tetragonal TaTi₄N₄ (I4/m, no. 87), substitutional W impurity at the Ti site (W_Ti), 1/16 substitution by HSE06 -> substitution energy 2.91 eV
tetragonal AlInMg(100) slab (P4/nmm, no. 129), 9.3-Å-thick slab by HSE12s (remark: doubtful: it includes the strain energy of another functional's geometry) -> surface energy per unit area 0.59 J/m2
tetragonal CZTS (I4̄2m, no. 121) by r2SCAN -> a-axis lattice constant 5.404 Å, lattice parameter c 10.85 Å, theoretical density 4.604 g/cc, ⟨d_NN⟩ 2.320 Å, mean bond length at the Cu site for 4-fold coordination 2.296 Å; vs expt.: a = 5.427, c = 10.848 Å (kesterite, powder, X-ray diffraction), density 4.54 g/cm³ (kesterite, powder, measured density, not X-ray, direct density measurement)
rhombohedral IrNi₂MgO₆ (R3, no. 146), neutral Ni on the Ir site (Ni_Ir), 40-site supercell by r2SCAN+rVV10 (remark: doubtful) -> net μ_spin per cell 5 μB, highest spin magnetic moment among all atomic sites 1.357 μB